Ir6NiRu (Cmmm) | N12 (remark: doubtful: it includes the strain energy of another functional's geometry) | ΔE_mix vs. I4/mmm Ir3Ni and I4/mmm Ir3Ru: 11.90 meV atom⁻¹